Calculated properties

Formula  Symmetry  Theory  Largest local moment [μ_B]  Saturation magnetization [T]  Energy by which FM order is favored over the best competing order [meV per magnetic atom]  measured
CoF3  Imma  r2SCAN+rVV10  3.03  0.00  -87  CoF3 (rhombohedral VF3 type, R-3c): ordered moment 4.4 μB (for Co, neutron diffraction)